{"compound": "Ge(111), with one H on each top Ge atom", "system": "etch step I(g) → I (on the site's own Ge), with none of the surface's bonds parted (the first reaction of I• near the Ge-Ge back bond of (*Ge)3GeI), 1.25 nm² cell", "method": "HSE06-D3(BJ)//r²SCAN+rVV10", "remark": "this method missed its lab check on barriers; a barrierless path may exist; a lower path may exist; another bond may react more easily; its electronic state is in doubt; semilocal DFT tends to lower or remove radicals' barriers; the saddle may be that of another motion; without the halogen atom's spin-orbit coupling", "transition-state energy vs. reactants at infinite separation [eV]": -0.06}